Simulation summary

Task: estimate the TASK result for a Ga dangling bond (backed by three N) with added H near the interface of SiO2 on the polar faces of GaN (d = 0.7 Å into GaN, interface 1: Ga-polar GaN(0001)/SiO2) (remark: one site in one model; a lower structure may be missing; the passivant doesn't stay bonded at the defect; the defect moves or rebonds away from this site; its depth differs with its charge; the same calculation in HSE06 missed its lab check).
Answer: transition level above valence band of GaN (+2/0) 1.00 eV

Q: What does TASK give for interstitial H near the Al2O3/GaN(0001) interface (2.5 Å into GaN, measured from its Ga-face (0001) junction with Al2O3 (interface 1), N coordination 1 at defect charge +1, Ga coordination 2 at defect charge -1) (remark: one site in one model; its depth differs with its charge; the same calculation in HSE06 missed its lab check)?
A: The transition level above valence band of GaN (+1/-1) is 2.58 eV.

Q: What does r2SCAN give for an N DB with two Si back bonds near the Si3N4/GaN interfaces on the polar faces (3.3 Å deep in a-Si3N4 on Ga-face GaN (0001), interface 1) (remark: one site in one model; the defect moves or rebonds away from this site; the same calculation in HSE06 missed its lab check)?
A: The transition level above valence band of GaN (0/-1) is 1.08 eV.